Calculations on the exchange reaction Ti(CH3)Cl3(g) + AlI3(g) → Ti(CH3)Cl2I(g) + AlClI2(g) with CCSD(T)//ωB97X-D3(BJ) (remark: not checked against measurements) yield an enthalpy change of the reaction at 298 K of -0.4 kJ/mol.